DFT results

At the DFT (r2SCAN) level, a V_O defect in the vicinity of the interface between Al2O3 and the As-terminated (001) surface of In0.5Ga0.5As (3.6 Å into the amorphous Al2O3 from interface 2, the lower As-terminated (001) face of In0.5Ga0.5As against Al2O3, at a site bonded to 3 Al) (remark: one site in one model; shallow levels aren't counted; includes a wider rearrangement of the stack; a lower structure may be missing) shows a q (E_VBM ≤ EF ≤ E_CBM, In0.5Ga0.5As) of 2 e.